{"compound": "Sc4ZrAg", "space_group": "P4/mmm", "method": "PBEsol", "D(E) averaged from about 0.2 eV below to about 0.2 eV above E_F [states/eV per atom]": 1.470}
{"compound": "Mg6SnAl", "space_group": "P4/mmm", "system": "under biaxial strain of +1.5% in the (100) plane, other dimensions fixed", "method": "HSE06", "D(E) averaged from about 0.2 eV below to about 0.2 eV above E_F [states/eV per atom]": 0.351}
{"compound": "Cu2RhAl3", "space_group": "P4/mmm", "system": "constrained to the Ru2RhAl3 lattice", "method": "LDA", "D(E) averaged from about 0.2 eV below to about 0.2 eV above E_F [states/eV per atom]": 0.331}
{"compound": "VAu", "space_group": "Pm-3m", "method": "LDA", "remark": "doubtful", "D(E) averaged from about 0.2 eV below to about 0.2 eV above E_F [states/eV per atom]": 1.235}
{"compound": "SnGe9", "space_group": "I-4m2", "method": "PBEsol", "D(E) averaged from about 0.2 eV below to about 0.2 eV above E_F [states/eV per atom]": 0.037}
{"compound": "WReTe4", "space_group": "Cmm2", "method": "rev-vdW-DF2", "D(E) averaged from about 0.2 eV below to about 0.2 eV above E_F [states/eV per atom]": 0.373}
{"compound": "CrCo3", "space_group": "Pm-3m", "method": "LAK", "D(E) averaged from about 0.2 eV below to about 0.2 eV above E_F [states/eV per atom]": 1.361, "mean Fermi speed [10⁵ m/s]": 2.152}
{"compound": "Nb3Au", "space_group": "Pm-3n", "method": "rMS-RPBEl", "D(E) averaged from about 0.2 eV below to about 0.2 eV above E_F [states/eV per atom]": 1.463}
{"compound": "Au3Ni4", "space_group": "C2/m", "method": "LAK", "D(E) averaged from about 0.2 eV below to about 0.2 eV above E_F [states/eV per atom]": 0.785, "spin polarization near the Fermi level [%]": -66.95, "largest local spin magnetic moment μ_spin [μB]": 0.861}
{"compound": "Mo2CrRhN", "space_group": "P4/mmm", "method": "HSE06", "remark": "doubtful", "D(E) averaged from about 0.2 eV below to about 0.2 eV above E_F [states/eV per atom]": 0.469, "spin polarization near the Fermi level [%]": -9.53, "largest local spin magnetic moment μ_spin [μB]": 2.785}
{"compound": "BaMg2LaNi", "space_group": "P4/mmm", "method": "AM05", "D(E) averaged from about 0.2 eV below to about 0.2 eV above E_F [states/eV per atom]": 0.608}
{"compound": "Sc5Zn4Al", "space_group": "P4/mmm", "method": "HSE12s", "D(E) averaged from about 0.2 eV below to about 0.2 eV above E_F [states/eV per atom]": 0.531}